sapphire (Al$_{2}$O$_{3}$), nickel-on-aluminum substitution, charge 0, spin 1/2, about C1 symmetry, nucleus: Ni with 6 O at 1.87 to 2.01 Å, part of the defect and with the most spin by hybrid DFT (HSE06) (remark: transition-metal guests' couplings missed their lab check; the orbital term is left out, and may be large) => ⁶¹Ni anisotropic hyperfine interaction constant b (A$_{∥}$ = a + 2b) 75.3 MHz